Within RPBE//rev-vdW-DF2, the reaction Ru(CH2CHCHCH2)(PhEt)* → Ru(CH2CHCCH2)(PhEt)* + H* on Ru(10-15) precovered with 11.8 H per nm² (1.69 nm² cell, PhEt: ethylbenzene) (remark: it binds differently on the clean surface) is found to have a transition-state energy relative to that on the clean surface, both referenced to the gas phase of 1.90 eV.
Within optB88-vdW//rev-vdW-DF2, the surface reaction RhCl3(ads) + B(ads) → RhCl2(ads) + BCl(ads) on Rh(111) bearing 23.8 preadsorbed B per nm² (1.01 nm² of surface per periodic cell) (remark: the same calculation in rev-vdW-DF2 missed its lab check on clean surfaces' barriers; the layer has a lower arrangement that the search missed; the barrier may be too high, as the path starts above the reactants' lowest state; the surface itself rearranges; the layer rearranges into a lower form than its reference; the clean surface's value is doubtful) is found to have a transition-state energy relative to that on the clean surface, both referenced to the gas phase of -0.31 eV.
Ir(CH2CHCH2)3* → Ir(CH2CHCH2)2(CH2CCH2)* + H* on Ir(211) precovered with 7.7 O/nm² (1.82 nm² of surface per periodic cell) was studied in rev-vdW-DF2 (remark: this method missed its lab check on clean surfaces' barriers; it binds differently on the clean surface), where its transition-state energy relative to that on the clean surface, both referenced to the gas phase equals 3.33 eV.
the loss of one H atom from adsorbed SiH(CH3)3 to the Mo(110) surface, leaving Si(CH3)3* and H*, at a CH3 precoverage of 7.1 per nm² (1.12 nm² of surface per periodic cell) was studied in optB88-vdW//rev-vdW-DF2 (remark: the same calculation in rev-vdW-DF2 missed its lab check on clean surfaces' barriers; the clean surface's value is doubtful), where its transition-state energy relative to that on the clean surface, both referenced to the gas phase equals 0.43 eV.
TaBr* → Ta* + Br* on Si-terminated TaSi2(10-12) with 3.9 Cl/nm² precoverage (1.53 nm² of surface per periodic cell) was studied in r2SCAN+rVV10//rev-vdW-DF2 (remark: the same calculation in rev-vdW-DF2 missed its lab check on clean surfaces' barriers; only an estimate, as no saddle converged), where its transition-state energy relative to that on the clean surface, both referenced to the gas phase equals 0.80 eV.
SiH2I2* → SiHI2* + H* on Co/Si-terminated CoSi(100) with 4.3 preadsorbed PF3 per nm² (1.17 nm² of surface per periodic cell) was studied in r2SCAN+rVV10//rev-vdW-DF2 (remark: the same calculation in rev-vdW-DF2 missed its lab check on clean surfaces' barriers; the slab's lower magnetic state isn't used; it binds differently on the clean surface; the clean surface's value is doubtful), where its transition-state energy relative to that on the clean surface, both referenced to the gas phase equals 1.09 eV.
Within RPBE//rev-vdW-DF2, adsorbed Si2Cl6 → adsorbed SiCl2SiCl3 + adsorbed Cl on Ni/Si-terminated NiSi(111) bearing 1.9 acac ligands per nm² (1.54 nm² cell, acac: acetylacetonate) (remark: the clean surface's cell may differ in width) is found to have a transition-state energy relative to that on the clean surface, both referenced to the gas phase of 0.55 eV.
Within rev-vdW-DF2, the reaction TiCpCl3* + H* → TiCl3* + CpH* on Si-terminated C54-TiSi2(111) precovered with 13.9 H per nm² (1.36 nm² cell) (remark: this method missed its lab check on clean surfaces' barriers; the barrier may be too high, as the path starts above the reactants' lowest state; the surface itself rearranges; the layer rearranges into a higher form than its reference, and a lower one may exist; may include a further rebuilding of the surface; the clean surface's value is doubtful; only an estimate, as no saddle converged; further bonds break past the saddle) is found to have a transition-state energy relative to that on the clean surface, both referenced to the gas phase of 1.97 eV.
the reaction Ni(CH2CHCH2)(Cp)* → Ni(CH2CHCH2)* + (Cp)* on Si-terminated NiSi2(111) precovered with 5.2 I per nm² (1.15 nm² of surface per periodic cell) was studied in RPBE//rev-vdW-DF2 (remark: DFT didn't follow the whole path; it binds differently on the clean surface; the clean surface's value is doubtful), where its transition-state energy relative to that on the clean surface, both referenced to the gas phase equals 2.06 eV.